Calculated properties

According to RPBE on r²SCAN geometries, Pt diffusing by the vacancy mechanism in orthorhombic nickel silicide Ni₂Si in Pnma (Ni-site species + V_Ni pair, cell setting b < a < c, chemical-potential range cut off by elemental precipitation or spontaneous vacancies, stability against other compounds not imposed) (remark: the same calculation in r2SCAN missed its lab check; diffusion in real samples may be far faster) has a Q with thermal equilibrium vacancies (Ni-rich limit) of 2.12 eV and a Q with thermal equilibrium vacancies (Si-rich limit) of 1.35 eV.
According to optB88-vdW//rev-vdW-DF2, cyclo[CH₂CH₂CH₂CHCH]/η2-CuAl(001), Al/Cu termination, axes b < c < a (remark: the same calculation in rev-vdW-DF2 missed its lab check) has an Ead (negative = bound) of -1.43 eV and a reaction energy of formation from gaseous CH₄ and gaseous H₂ of 3.37 eV.
At the r²SCAN+rVV10 level, the etch step (*O)2SiF2 + Cl(g) → (*O)SiClF2 + *O• (Cl• breaking the Si-O back bond, from the Si side) on F-covered amorphous SiO₂ (4.1 F atoms/nm²) (four-coordinate silicon site, initial bond distances 1.56 and 1.58 Å to fluorine, 1.60 and 1.61 Å to oxygen, 1.45 nm² cell) (remark: one patch of a glass that a learned potential made; one site of one small amorphous model; the surface is metastable, as it has a lower form) shows a Si-Cl separation at the saddle point (bond formed in the reaction) of 2.06 Å, a silicon-oxygen distance in the transition-state geometry, for the bond that breaks of 2.14 Å and an ω_imag at the TS, lower bound on its absolute value of 187 cm-1.
At the r²SCAN ΔSCF on r²SCAN+rVV10 geometries level, a Si atom (in Cl3Si; bonded to 3 Cl, and to Zn of the surface) of the adsorbed product of the step Si2Cl6 → SiCl3* + SiCl3* (SiCl3 = trichlorosilyl) on clean wurtzite ZnO(10-10) (adsorbed at an areal density of 0.75/nm²) (remark: its lab check passed, but had no case like this; the product may have lower forms) shows a BE(Si 2p3/2) relative to E_vac of the surface prior to adsorption (single-line experimental calibration) of 107.37 eV.
At the transition-state theory with Eckart tunneling on ωB97M-V//ωB97X-D3(BJ) level, the gas-phase protolysis SiH(N(CH3)2)3 + N2H4 → Si(N(CH3)2)3(NHNH2) + H2 (remark: this method missed its lab check on rates) shows a high-pressure-limit log₁₀(reaction efficiency per collision) at 100 °C of -26.4, a high-pressure-limit log₁₀(reaction efficiency per collision) at 200 °C of -22.2, a high-pressure-limit log₁₀(reaction efficiency per collision) at 300 °C of -19.4 and a high-pressure-limit log₁₀(reaction efficiency per collision) at 400 °C of -17.4.
At the HSE06-D3//r²SCAN+rVV10 level, Hf(NMe2)4 adsorbed on bare anatase TiO2(001) (coverage 0.78 per nm², intact) (remark: not checked against measurements; the real surface's reconstruction is left out; the surface is metastable, as it has a lower form; at best metastable, as a reacted form is lower in r2SCAN+rVV10; a bond of the surface opens) shows an energy of adsorption, negative when adsorption is favorable of -4.97 eV.
According to r2SCAN, an interstitial W in OSG (SiCOH) (a quarter of bridging linkages CH₂) (charge 0 e, most stable site in each amorphous cell, cell-averaged) (remark: not checked against measurements; the glass is a bond-switching model) has a solution energy relative to bulk W of 4.80 eV and an E_sol (ref. free W atom) of -3.13 eV.
According to r²SCAN+rVV10, an F atom (bonded to Si of the surface) of reacted HF (split into F (on Si) and H (on C)) on bare 4H-SiC(11-20) (coverage 0.93 per nm²) (remark: other products may be lower) has a d(F–Si_surf) of 1.59 Å and a z coordinate relative to the highest non-hydrogen atom of the slab without adsorbate of 1.4 Å.
At the HSE06 level, substitutional Sr on the Zr site (SrZr) in baddeleyite (ZrO₂) (μ_tot(q = 0) = 0 μB, μ_tot(q = -1) = 1 μB, q = 0 in a metastable atomic configuration) (remark: one charge is never the lowest (negative U); such values missed their lab check) shows an effective phonon energy ħΩ in charge state 0, along the 0/-1 configuration coordinate of 56 meV, a Franck–Condon relaxation energy in charge state -1 after a vertical transition from charge state 0 of 4.04 eV, a HR factor, q = -1, starting at the q = 0 geometry of 100 and an effective phonon energy ħΩ in charge state -1, along the 0/-1 configuration coordinate of 37 meV.
According to rev-vdW-DF2, the reaction Ir(Cp)* → Ir* + (Cp)* on Ir(100) (remark: this method puts whole depositions too far uphill) has a reaction energy for separately adsorbed reactants and products of -0.16 eV.
According to r2SCAN, Cl replacing N at the Σ5 [001] tilt boundary with symmetric (210) boundary planes in NaCl-structure TiN (segregation site: most compressed N, boundary area per solute atom = 0.80 nm²) (remark: not checked against measurements; may not be fully relaxed) has a ΔE_seg from a substitutional site in bulk TiN (negative = attractive) of 0.15 eV.
According to PBEsol ΔSCF on r²SCAN+rVV10 geometries, a surface Ga atom (bonded to 3 N, and to Cl of the adsorbate; 0.2 Å below the adsorbate-free surface's top heavy atom; one of 2 alike) beside reacted SiHCl3 (split into Cl2HSi (on Ga and N) and Cl (on Ga)) on clean GaN(10-10) surface (adsorbed at an areal density of 1.01/nm²) (remark: its lab check passed, but had no case like this; other products may be lower) has a ΔBE(Ga 2p3/2) vs. the substrate peak of 0.42 eV.
According to PBEsol, O diffusion along the Σ9 (221)[1-10] symmetric tilt grain boundary in bcc Mo (remark: the same calculation in r2SCAN missed its lab check) has an energy change on segregation from the lowest-energy site in bulk Mo (negative if energetically favourable) of -2.80 eV.
At the r²SCAN+rVV10//rev-vdW-DF2 level, the elementary step Rh(cyclo[CCH₂CH₂CHCHCH₂CH₂CH])(ads) → Rh(ads) + cyclo[CCH₂CH₂CHCHCH₂CH₂CH](ads) on Rh(211) at an O precoverage of 15.0 nm⁻² (simulation cell of 1.07 nm² in the surface plane) (remark: the same calculation in rev-vdW-DF2 missed its lab check on clean surfaces' barriers; the surface itself rearranges; the search may have missed a lower arrangement of the layer; a lower path may have been missed; only an estimate, as no saddle converged; the slab's lower magnetic state isn't used) shows an activation energy (Ea) relative to the adsorbed reactant state of 1.67 eV.
At the r²SCAN molecular dynamics level, the recoil ejection of Br from the surface of (-111) surface of monoclinic HfO₂, hydroxylated with 2.3 terminal and 2.3 bridging OH groups per nm², after exchange of OH for Br at 0.8 per nm² (5.641 eV Br recoil perpendicular to and away from the surface, outermost site, 3 Br–Hf surface bonds, cell area 1.31 nm², 0 K, one run) shows a net upward shift of the bromine atom 14.8 fs into the trajectory of 0.54 Å, a net upward shift of the bromine atom 29.8 fs into the trajectory of 1.05 Å, a net upward shift of the bromine atom 44.8 fs into the trajectory of 1.53 Å, a net upward shift of the bromine atom 61.3 fs into the trajectory of 2.02 Å and a net upward shift of the bromine atom 79.3 fs into the trajectory of 2.53 Å.
According to r2SCAN, a Zn atom (bonded to 4 O; 3.63 Å from the defect) at an O vacancy (charge +2; the missing O was bonded to 2 In, 1 Ga and 1 Zn; nearest metals In at 2.3 Å, Zn at 2.5 Å, Ga at 2.8 Å, In at 2.8 Å and Ga at 3.0 Å) in amorphous In-Ga-Zn oxide (In:Ga:Zn = 1:1:2) (remark: such values missed their lab check; a learned potential made the glass) has a ⁶⁷Zn NMR quadrupolar coupling parameter C_Q of -16.7 MHz and an asymmetry ηQ of the quadrupole coupling tensor of 0.52.